Calculated properties

compound	symmetry	system	functional	remark	result
LaYSn$_2$Sb$_2$O$_{12}$	No. 157	biaxially strained by +2.25% in the (0001) plane, cell otherwise fixed	PBEsol	-	electron effective mass m* 0.47 m₀
TiAu$_4$ intermetallic	No. 87	biaxially strained by +2% in the (001) plane, cell otherwise fixed	optPBE-vdW	-	strain energy 11.52 meV atom⁻¹; average in-plane stress (tensile positive) 5.036 GPa
W$_3$Ta$_2$MoAl$_2$ intermetallic	No. 6	-	LDA	-	near-Fermi-level density of states (DOS, window half-width ≈ 0.2 eV) 0.562 states/eV per atom
Cu$_2$HgSiSe$_4$	No. 121	-	PBEsol	-	Hill shear modulus 25.07 GPa; Hill-averaged Young's modulus 67.14 GPa; c$_{11}$ 92.25 GPa; c$_{12}$ 60.03 GPa; c$_{13}$ 59.17 GPa; c$_{33}$ 84.83 GPa
tantalum niobium tungsten carbide TaNb$_6$WC$_4$	No. 156	-1% equibiaxial strain in (0001)	r²SCAN-L	-	near-Fermi-level density of states (DOS, window half-width ≈ 0.4 eV) 0.410 states/eV per atom
Ru$_6$SiSb	No. 123	-	MACE-MPA-0 (machine-learned potential)	-	Hill shear modulus 58.83 GPa; Hill-averaged Young's modulus 163.1 GPa; c$_{11}$ 297.4 GPa; c$_{12}$ 204.9 GPa; c$_{13}$ 221.5 GPa; c$_{33}$ 264.4 GPa
CeCu₂Sn₂	I4/mmm, #139	-	MS1	-	mean atomic volume 20.9 Å³ per atom
strontium lead tin oxide Sr$_3$PbSn$_2$O$_9$	No. 164	-	HSE06	-	mean atomic volume 13.9 Å³ per atom
InB$_6$As$_7$	No. 146	-	PBEsol	-	static dielectric constant κ 11.9
MoPdGe2Si2	R-3m	-	LDA	doubtful: it includes the strain energy of another functional's geometry	formation enthalpy -0.02 eV per atom
MnRhCoSi	F-43m	-	TM	-	near-Fermi-level density of states (DOS, window half-width ≈ 0.2 eV) 0.255 states/eV per atom; mean carrier speed at the Fermi energy 6.219 10⁵ m/s; spin polarisation in the vicinity of the Fermi level 99.93 %; maximum local spin moment 3.313 Bohr magnetons
Ca$_3$Mg$_6$Sb$_2$PAs$_3$	No. 157	-	r2SCAN	-	hole conductivity effective mass (directional harmonic mean) 0.296 m₀